Computed values

We ran r²SCAN on Ce2CoTiS5 (space group Cmc2_1) and found that its volume magnetization μ_0M is 0.13 T. We ran r2SCAN+rVV10 on AmI3 (space group Cmcm) and found that its volume magnetization μ_0M is 0.47 T and its spin polarization P at the Fermi energy is 96 %. We ran r²SCAN on La4RuSn3 (space group Pmm2) and found that its volume magnetization μ_0M is 0.041 T and its spin polarization P at the Fermi energy is -7 %. When Ni3Rh3Zn (space group R-3) is calculated with r²SCAN, the volume magnetization μ_0M is 0.58 T and the spin polarization P at the Fermi energy is -51 %. When Bi2CuF11 (space group P-1) is calculated with r²SCAN, the volume magnetization μ_0M is 0.059 T and the spin polarization P at the Fermi energy is -39 %. We ran r²SCAN on Zr8Co3Cu (space group C222) and found that its volume magnetization μ_0M is 0.060 T and its spin polarization P at the Fermi energy is -9 %. When Li2MnTi2S6 (space group C2/m) is calculated with r²SCAN, the volume magnetization μ_0M is 0.30 T. We ran r2SCAN+rVV10 on K4La3CeS8 (space group R-3m) and found that its volume magnetization μ_0M is 0.026 T. We ran r²SCAN on Ni14ZnIn (space group Amm2) and found that its volume magnetization μ_0M is 0.56 T and its spin polarization P at the Fermi energy is -71 %. We ran r²SCAN on Pu3PO3 (space group R-3) and found that its volume magnetization μ_0M is 1.31 T and its spin polarization P at the Fermi energy is 100 %. When La2AgSn (space group Fm-3m) is calculated with r²SCAN, the volume magnetization μ_0M is 0.094 T and the spin polarization P at the Fermi energy is 28 %. When Ba3Sr4Mg (space group P4/mmm) is calculated with r²SCAN, the volume magnetization μ_0M is 0.004 T and the spin polarization P at the Fermi energy is 17 %. We ran r2SCAN+U on Na5Ce3O8 (space group R-3m) and found that its volume magnetization μ_0M is 0.050 T and its spin polarization P at the Fermi energy is 100 %. When NaInNpCl6 (space group P-31c) is calculated with r2SCAN+rVV10, the volume magnetization μ_0M is 0.13 T. We ran r²SCAN on Cs3PbPu2O9 (space group Cm) and found that its volume magnetization μ_0M is 0.042 T. When Eu5O4(SeO3)2Br3 (space group C2/m) is calculated with r²SCAN, the volume magnetization μ_0M is 1.00 T. We ran r²SCAN on MnPd3Pt4 (space group I4/mmm) and found that its volume magnetization μ_0M is 0.58 T and its spin polarization P at the Fermi energy is 3 %. When AcGaIO6 (space group P312) is calculated with r²SCAN, the volume magnetization μ_0M is 0.087 T and the spin polarization P at the Fermi energy is 57 %. When CsNp(PO4)2 (space group P-3) is calculated with r2SCAN+U, the volume magnetization μ_0M is 0.11 T. When Li6Rh2O7 (space group P-1) is calculated with r²SCAN, the volume magnetization μ_0M is 0.17 T. When CoSbTe (space group P2/m) is calculated with r²SCAN, the volume magnetization μ_0M is 0.039 T and the spin polarization P at the Fermi energy is 47 %. We ran r²SCAN on Zr3Co2Ir (space group Cmmm) and found that its volume magnetization μ_0M is 0.31 T and its spin polarization P at the Fermi energy is 55 %. We ran r²SCAN on Ta2Fe3Co (space group P63/mmc) and found that its volume magnetization μ_0M is 1.19 T and its spin polarization P at the Fermi energy is 3 %. We ran r2SCAN+rVV10 on K3LiU3S8 (space group R-3m) and found that its volume magnetization μ_0M is 0.17 T. When Zn3Fe9(PO4)8 (space group P-1) is calculated with r2SCAN+U, the volume magnetization μ_0M is 0.078 T. We ran r2SCAN+U on Ba2CoF6 (space group Cmce) and found that its volume magnetization μ_0M is 0.23 T. We ran r2SCAN+rVV10 on Ba6AuN (space group P-31m) and found that its volume magnetization μ_0M is 0.046 T and its spin polarization P at the Fermi energy is 26 %. We ran r²SCAN on CrV3S6 (space group P6_322) and found that its volume magnetization μ_0M is 0.21 T and its spin polarization P at the Fermi energy is 53 %. When Tl3MnHf2Se6 (space group C2/m) is calculated with r2SCAN+rVV10, the volume magnetization μ_0M is 0.18 T and the spin polarization P at the Fermi energy is -13 %. When Ni8Zn2In (space group C2/m) is calculated with r²SCAN, the volume magnetization μ_0M is 0.23 T and the spin polarization P at the Fermi energy is -39 %. We ran r2SCAN+U on Cr2SnV3(PO4)6 (space group P1) and found that its volume magnetization μ_0M is 0.24 T and its spin polarization P at the Fermi energy is 100 %. When CsNp2F8 (space group C2/m) is calculated with r2SCAN+U, the volume magnetization μ_0M is 0.45 T and the spin polarization P at the Fermi energy is 100 %.